TaV2N [C2/m], (001) surface, 11.3 Å film; AM05 (remark: doubtful: it includes the strain energy of another functional's geometry); surface formation energy 3.99 J/m2
Ni2WTiSi2 [P21/m], (010) facet, d_slab = 5.4 Å; PBEsol; surface formation energy 2.87 J/m2
HgTlCl3 [Pnma], (010) facet, d_slab = 6.4 Å; r2SCAN (remark: doubtful: it includes the strain energy of another functional's geometry); surface formation energy 0.14 J/m2
Al5FeRu4 [P4/mmm], (110) facet, d_slab = 6.3 Å; PBEsol; surface formation energy 2.43 J/m2
LaCaSi2 [Cmcm], (001) facet, d_slab = 16.4 Å; r2SCAN; surface formation energy 1.00 J/m2
W3Nb5 [P4/mmm], (110) facet, d_slab = 11.4 Å; r2SCAN+SOC; surface formation energy 2.68 J/m2
Ag2YLa [P4/mmm], (110) facet, d_slab = 10.3 Å; r2SCAN; surface formation energy 0.92 J/m2
HgBa2Sb2 [Cmc21], (100) facet, d_slab = 7.3 Å; PET-OMat-S (machine-learned potential); surface formation energy 0.45 J/m2